Simulation summary

r²SCAN-D4//ωB97X-D3(BJ) gives the gas-phase dissociative ionization e⁻ + Pt(CO)3(CNMe) → Pt(CO)3⁺ + CNMe + 2 e⁻ (CNMe: methyl isocyanide) (remark: not checked against measurements) a thermochemical threshold energy at 0 K of 9.73 eV.